Simulation summary

With r²SCAN, we obtain for monoclinic RbSnInBr₂Cl₄ (C2, No. 5) a conduction-band effective mass of 1.08 m₀.

With rev-vdW-DF2, we obtain for SrGe2Te3 (P-3m1) a conduction-band effective mass of 0.13 m₀.

Calculations on tetragonal Sr₂HgP₂ (I4/mmm, No. 139) with BLYP yield a conduction-band effective mass of 0.30 m₀.

With r²SCAN, we obtain for monoclinic ordered BaYAgSe₀.₅S₂.₅ (Cm, No. 8) a conduction-band effective mass of 0.46 m₀.

With r²SCAN, we obtain for monoclinic NaLi₂AgSr₂S₄ (Cm, No. 8) a conduction-band effective mass of 0.30 m₀.

With PBEsol, we obtain for orthorhombic Rb₃TaSe₂Po₂ (Fmm2, No. 42) a conduction-band effective mass of 0.90 m₀.

With MVS, we obtain for BeCuGaSe3 (Cm) (remark: doubtful) a conduction-band effective mass of 0.33 m₀.

With PBEsol+D3, we obtain for monoclinic BeCdHgSe₃ (Cm, No. 8) a conduction-band effective mass of 0.07 m₀.

Calculations on monoclinic ordered In₀.₇₅Ga₀.₂₅Se₀.₂₅S₀.₇₅ (Pm, No. 6) with LDA yield a conduction-band effective mass of 0.45 m₀.

With LDA, we obtain for cubic Ba₄Te₃O (Pm3̄m, No. 221) a conduction-band effective mass of 0.38 m₀.

Calculations on ZrSiC2 (P3m1) with PBEsol (remark: doubtful) yield a conduction-band effective mass of 0.24 m₀.

Calculations on In4BAs3Sb2 (Cm) with HSEsol+SOC (remark: doubtful: the gap is so narrow that the bands may be inverted) yield a conduction-band effective mass of 0.03 m₀.